Simulation summary

## tantalum metal in Im-3m, Ta-site Sb impurity at the mixed dislocation (b = 1/2⟨111⟩, character angle 71°), Burgers vector 1/2⟨111⟩, line along ⟨111⟩, glide plane (110), one defect per 8.5 Å of line
PBEsol results
remark: the same calculation in r2SCAN missed its lab check
dislocation binding energy Eb (Eb > 0 means attraction): 0.25 eV

## GaP in F-43m, Zn on Ga's site at the Ga core of the Lomer edge dislocation, Burgers vector 1/2⟨110⟩, line along ⟨110⟩, glide plane (001), core structure: 5/7 ring, one defect per 15.4 Å of line
HSE06 on r2SCAN geometries results
remark: the same calculation in r2SCAN missed its lab check in Si; may be much too strong, as the cell's other dislocations add to the shear; includes the potential of a charged line, which depends on the cell; the crystal between the cell's cores is strongly sheared
defect–dislocation binding energy for q = -1, positive for attraction: 0.07 eV

## SiC in P63mc, V on Si's site at the threading edge (a-type) dislocation, 4H polytype, Burgers vector 1/3⟨11-20⟩, line along [0001], glide plane (1-100), lowest core structure found, one defect per 10.1 Å of line
r²SCAN results
remark: this method missed its lab check in Si; an electronic state is unsure; may not be converged with the cell's size; a better reconstructed core would probably bind less
segregation energy to the dislocation with EF at VBM + 0.69 eV, sign chosen so that positive means attraction: 2.29 eV
segregation energy to the dislocation with EF at VBM + 1.38 eV, sign chosen so that positive means attraction: 2.65 eV

## gallium(III) nitride in P6₃mc, Cd_Ga at the perfect basal screw dislocation, Burgers vector 1/3⟨11-20⟩, line along ⟨11-20⟩, core structure: shuffle set, in the middle of a six-membered ring, one defect per 12.7 Å of line
r²SCAN results
remark: this method missed its lab check in Si
segregation energy to the dislocation with EF at VBM + 0.16 eV, sign chosen so that positive means attraction: 1.55 eV
segregation energy to the dislocation with EF at VBM + 2.15 eV, sign chosen so that positive means attraction: 1.14 eV

## gallium(III) arsenide in F-43m, N_As at the As core of the perfect 60° dislocation, Burgers vector 1/2⟨110⟩, line along ⟨110⟩, glide plane (111), core structure: glide set, with a 5/7 ring and a single period, one defect per 16.0 Å of line
r²SCAN results
remark: this method missed its lab check in Si
defect–dislocation binding energy for q = 0, positive for attraction: 1.12 eV

## germanium in Fd-3m, substitutional Cu on the Ge site at the 90° Shockley partial dislocation, Burgers vector 1/6⟨112⟩, line along ⟨110⟩, glide plane (111), core structure: glide set, with the single-period reconstruction, one defect per 16.1 Å of line
r²SCAN results
remark: this method missed its lab check in Si; the clean core has a lower form, which was corrected for
binding energy to the dislocation (positive = attractive) for a mid-gap Fermi level, charge state -1 at the core and -2 in the bulk: 1.16 eV
defect–dislocation binding energy for q = -1, positive for attraction: 1.08 eV

## gallium antimonide in F-43m, Si substituting for Ga at the Ga core of a 30° Shockley partial, Burgers vector 1/6⟨112⟩, line along ⟨110⟩, glide plane (111), core structure: glide set, with its core atoms paired along the line, one defect per 17.3 Å of line
HSE06 on r2SCAN geometries results
remark: the same calculation in r2SCAN missed its lab check in Si; includes the potential of a charged line, which depends on the cell; an electronic state is unsure
defect–dislocation binding energy for q = +1, positive for attraction: 0.55 eV

## zirconium in P6₃/mmc, substitutional W on the Zr site at a prismatic ⟨a⟩ edge dislocation, Burgers vector 1/3⟨11-20⟩, line along [0001], glide plane (1-100), one defect per 10.2 Å of line
r2SCAN on PBEsol geometries results
remark: this method missed its lab check in other metals
dislocation binding energy Eb (Eb > 0 means attraction): 1.06 eV

## boron arsenide in F-43m, O_i at the 90° As-core Shockley partial, Burgers vector 1/6⟨112⟩, line along ⟨110⟩, glide plane (111), core structure: glide set, with the double-period reconstruction, one defect per 13.5 Å of line
r²SCAN results
remark: this method missed its lab check in Si; the clean core has a lower form, which was corrected for; the core shifts or is rebuilt, so it depends on the defects' spacing; includes the potential of a charged line, which depends on the cell
segregation energy to the dislocation with EF at VBM + 0.11 eV, sign chosen so that positive means attraction: 2.16 eV
segregation energy to the dislocation with EF at VBM + 0.54 eV, sign chosen so that positive means attraction: 2.26 eV

## Si in Fd-3m, Mn on Si's site at the 90° Shockley partial, Burgers vector 1/6⟨112⟩, line along ⟨110⟩, glide plane (111), core structure: glide set, with the double-period reconstruction, one defect per 15.4 Å of line
HSE06 on r2SCAN geometries results
remark: the same calculation in r2SCAN missed its lab check
binding energy to the dislocation (positive = attractive) for a mid-gap Fermi level, charge state -1 at the core and 0 in the bulk: 1.21 eV
defect–dislocation binding energy for q = 0, positive for attraction: 1.08 eV
defect–dislocation binding energy for q = -1, positive for attraction: 1.25 eV

## CdTe in F-43m, interstitial Ag at the Te core of the Frank partial of interstitial type, Burgers vector 1/3⟨111⟩, line along ⟨110⟩, fault plane (111), lowest core structure found, one defect per 18.5 Å of line
dielectric-dependent r2SCAN hybrid on r2SCAN geometries results
remark: the same calculation in r2SCAN missed its lab check in Si; the clean core has a lower form, which was corrected for; includes the potential of a charged line, which depends on the cell
defect–dislocation binding energy for q = +1, positive for attraction: 0.74 eV

## carbon in Fd-3m, substitutional S on the C site at the 30° Shockley partial dislocation, Burgers vector 1/6⟨112⟩, line along ⟨110⟩, glide plane (111), core structure: glide set, with its core atoms paired along the line, one defect per 10.1 Å of line
r²SCAN results
remark: this method missed its lab check in Si
segregation energy to the dislocation with EF at VBM + 0.07 eV, sign chosen so that positive means attraction: 1.25 eV
segregation energy to the dislocation with EF at VBM + 4.16 eV, sign chosen so that positive means attraction: 5.05 eV